TiVO4 [I-4m2] | PBEsol+U | mean density of states in a window of roughly ±0.2 eV centred on EF 0.521 states/eV per atom | near-EF spin polarization 100 % | highest spin magnetic moment among all atomic sites 1.109 μB
Sc3In2N5 [C2/m] | PET-OMAD-S (machine-learned potential) | bulk modulus B0 187 GPa
ZnAg3 [Cmmm] | PBE (remark: doubtful) | mean density of states in a window of roughly ±0.2 eV centred on EF 0.279 states/eV per atom
MgSiO3 [R32] | LDA | computed lowest direct bandgap 5.050 eV [lab value: MgSiO3 (enstatite, Pbca): band gap = 8.8 eV (300 K, normal-incidence specular reflectance)]
NbWSn2S8 [Cm], [100] axis strained uniaxially by +1% | PBE+D3(BJ) | V/N 20.6 Å³ per atom
Na2TaNbO6 [R3] | r2SCAN (remark: doubtful: the k-points may have missed a band edge, or a crossing of bands) | electron effective mass 2.85 m_0
NbSi4C5 [Imm2] | GFN1-xTB (tight binding) | computed E_gap 0.00 eV
Si2CGe [P3m1] | PBEsol | unit cell dimension a 3.423 angstrom | cell parameter along the c axis 5.957 angstrom | mass density 3.869 g/cm^3 | mean nearest-neighbour distance 2.037 angstrom
Al2RuFeO6 [R3], +2.25% equibiaxial strain in (0001) | PBEsol (remark: doubtful) | magnetization M 0.34 μB per atom
In4TeSeS2 [P3m1] | PET-MAD-S 1.6+D3(BJ) (machine-learned potential) | bulk modulus B0 29 GPa
WTi3O8 [P2/m], external pressure of 5 GPa | TPSS | mean density of states in a window of roughly ±0.4 eV centred on EF 0.382 states/eV per atom
AlSn2N [P63/mmc] | LAK (remark: doubtful: the k-mesh, or the interpolation on it, may be too coarse) | mean density of states in a window of roughly ±0.2 eV centred on EF 0.382 states/eV per atom